First-principles data

MnFeB₂ in I4₁md, tetragonal | DFT-PBEsol | calculated band gap Eg 0.0 eV
Ni₂Ga₂O₅ in I2₁2₁2₁, orthorhombic | r2SCAN+U | calculated band gap Eg 2.8 eV
AcAgOSe in P4/nmm | DFT-HSE06 | calculated band gap Eg 1.9 eV
Ba₂CuInS₄ in P2₁, monoclinic | DFT-r2SCAN | calculated band gap Eg 1.6 eV
Rh₃F₄ in Pm3̄n, cubic | DFT-r2SCAN | calculated band gap Eg 0.0 eV
pyrochlore Tb₂Ru₂O₇ | DFT-HSE06 (remark: 4f levels left out) | calculated band gap Eg 1.6 eV
Y2MgTe4 in Imma, no spin | r2SCAN+rVV10 | calculated band gap Eg 0.8 eV
NiSi₂Se₅F in P1, triclinic | r2SCAN+rVV10 | calculated band gap Eg 0.0 eV
In₂WO₅ in P2₁/c, monoclinic | DFT-r2SCAN | calculated band gap Eg 1.8 eV
CoAl₂Si in Cmcm, orthorhombic | DFT-r2SCAN | calculated band gap Eg 0.0 eV
P₂SI₄ in Fdd2, orthorhombic | DFT-HSE06 | calculated band gap Eg 2.7 eV
Al₂SnO₅ in C2/c, monoclinic | r2SCAN+rVV10 | calculated band gap Eg 2.8 eV